{"compound": "perovskite SrFeO3", "system": "substitutional Ru on the Fe site, 1 of 7 replaced", "method": "DFT-PBEsol", "remark": "doubtful: the cell isn't fully relaxed", "density of states within about 0.4 eV of the Fermi level [states/eV per atom]": 0.367, "spin polarisation near the Fermi level [%]": -7.97, "net spin moment of the cell [μB]": 17.7, "largest spin moment on one atom [μB]": 2.670}
{"compound": "copper phosphide Cu2P", "space_group": "Fm-3m, cubic", "system": "(111) facet, t_film = 12.5 Å", "method": "DFT (LDA)", "density of states within about 0.2 eV of the Fermi level [states/eV per atom]": 0.435}
{"compound": "intermetallic RhPd", "system": "(0001) thin film, thickness ≈ 9 Å, indexed as {0001} in the underlying hexagonal cell, Li substituted for the outermost Pd", "method": "DFT-PBEsol", "density of states within about 0.2 eV of the Fermi level [states/eV per atom]": 1.047}
{"compound": "Au2Cu2Sn", "space_group": "P4/mbm", "system": "(100) surface, 3.5 Å film", "method": "hybrid DFT (HSE06)", "remark": "doubtful", "density of states within about 0.2 eV of the Fermi level [states/eV per atom]": 0.213}
{"compound": "FeIr5In4", "space_group": "P4/mmm", "method": "MACE-MPA-0 (machine-learned potential)", "elastic constant C44 [GPa]": 77.15, "Poisson's ratio (Hill average)": 0.369, "longitudinal speed of sound in a polycrystal [km/s]": 4.111, "transverse speed of sound in a polycrystal [km/s]": 1.871, "elastic Debye temperature [K]": 246.9}
{"compound": "intermetallic TiV2Ir", "space_group": "F-43m, cubic", "method": "MS-B86bl", "density of states within about 0.2 eV of the Fermi level [states/eV per atom]": 0.760, "mean Fermi velocity [10⁵ m/s]": 3.701}
{"compound": "In8As3Sb5", "space_group": "Cm", "method": "DFT (LDA)", "computed gap between filled and empty levels [eV]": 0.000}
{"compound": "magnesium telluride MgTe", "space_group": "Pmmn, orthorhombic", "experimental value": "MgTe (wurtzite, P63mc): density 3.85 g/cm³", "method": "hybrid DFT (HSE06)", "lattice constant a [Å]": 4.559, "lattice constant b [Å]": 14.02, "lattice constant c [Å]": 6.813, "density [g/cm³]": 3.475, "mean distance to the nearest neighbour [Å]": 2.787, "shortest distance between two atoms [Å]": 2.782}
{"compound": "Mn2CoZn", "system": "(110) film, about 8 Å thick, with Ge for the outermost Zn", "method": "hybrid DFT (HSE06)", "density of states within about 0.2 eV of the Fermi level [states/eV per atom]": 0.279, "spin polarisation near the Fermi level [%]": -6.10, "largest spin moment on one atom [μB]": 3.916}
{"compound": "intermetallic HfAu5", "space_group": "C2/m, monoclinic", "system": "(100) facet, t_film = 13.2 Å", "method": "BEEF-vdW", "density of states within about 0.2 eV of the Fermi level [states/eV per atom]": 0.473}
{"compound": "LuVO4", "space_group": "P2/c", "system": "(001) surface, 10.1 Å film", "method": "DFT (r2SCAN)", "electron affinity [eV]": 4.99}
{"compound": "Cr3Si-type Nb3Rh", "system": "substitutional Au on the Rh site, with 12.5% gold", "method": "v2-sregTM", "density of states within about 0.4 eV of the Fermi level [states/eV per atom]": 0.964}
{"compound": "Ni2Si", "system": "(100) film, about 8 Å thick, with Co for the outermost Ni", "method": "DFT-PBEsol", "work function [eV]": 4.80}
{"compound": "zinc-blende ZnSe", "space_group": "F-43m, cubic", "system": "substitutional Ag on the Zn site, 1 of 16 replaced", "method": "PBEsol+D3", "remark": "doubtful: it includes the strain energy of another functional's geometry", "substitution energy [eV]": 1.84}
{"compound": "intermetallic Ru2CoAl2", "space_group": "I4/mmm, tetragonal", "system": "(001) facet, t_film = 7.0 Å", "method": "DFT-PBEsol", "density of states within about 0.2 eV of the Fermi level [states/eV per atom]": 0.886, "spin polarisation near the Fermi level [%]": -30.26, "largest spin moment on one atom [μB]": 1.840, "orbital moment of the most magnetic element [μB]": 0.107}
{"compound": "intermetallic SrLa3Zn2", "space_group": "P4/mmm, tetragonal", "system": "(101) facet, t_film = 10.9 Å", "method": "HSEsol", "density of states within about 0.2 eV of the Fermi level [states/eV per atom]": 0.955}